Computed values

Q: What does rev-vdW-DF2 give for EtCpH adsorbed on Si-terminated CoSi2(111) (EtCpH: 1-ethylcyclopentadiene)?
A: The d_min(C–Si), adsorbate C to surface Si is 1.94 Å, the d_min(C–Co), adsorbate C to surface Co is 2.19 Å and the longest C-C bond length in the adsorbate is 1.56 Å.

Q: What does r²SCAN+rVV10 give for adsorbed C₂H₄ on unpassivated Si(100) with a p(2×2) buckled-dimer reconstruction (coverage 0.85 per nm², intact)?
A: The d_min(C_ads-Si_surf) is 1.93 Å, the largest C-C bond length change upon adsorption is 0.235 Å and the largest Δr(C–H) upon adsorption is 0.009 Å.

Q: What does rev-vdW-DF2 give for cyclo[CCHCHCHCHCH] adsorbed on Si-terminated tetragonal MoSi2(112) precovered with 16.9 Si per nm² (1.24 nm² cell) (remark: the surface itself rearranges; the layer rearranges into a lower form than its reference; the layer has a lower arrangement that the search missed)?
A: The d_min(C–Si), adsorbate C to surface Si is 1.89 Å and the longest C-C bond length in the adsorbate is 1.41 Å.

Task: estimate the rev-vdW-DF2 result for CH3CH(CH3)NCHC adsorbed on Si-terminated NiSi2(111).
Answer: d_min(C–Si), adsorbate C to surface Si 1.96 Å, d_min(C–Ni), adsorbate C to surface Ni 2.01 Å, d_min(N–Si), adsorbate N to surface Si 1.84 Å, longest C-C bond length in the adsorbate 1.53 Å and longest C–N bond in the adsorbed species 1.49 Å

Q: What does rev-vdW-DF2 give for a CCHCHCHC surface species on NiSi(010) with Ni and Si in the outermost layer (axis lengths b < a < c) (remark: the surface itself rearranges)?
A: The d_min(C–Si), adsorbate C to surface Si is 1.87 Å, the d_min(C–Ni), adsorbate C to surface Ni is 1.97 Å, the longest C-C bond length in the adsorbate is 1.44 Å and the longest C–H bond in the adsorbed species is 1.10 Å.

Q: What does rev-vdW-DF2 give for CNH₂ adsorbed on Si-terminated TiSi₂(111) (Strukturbericht C54)?
A: The d_min(C–Si), adsorbate C to surface Si is 1.87 Å, the d_min(C–Ti), adsorbate C to surface Ti is 2.16 Å, the d_min(N–Si), adsorbate N to surface Si is 2.06 Å, the C-N bond length of the adsorbed species is 1.47 Å and the longest N–H bond in the adsorbed species is 1.03 Å.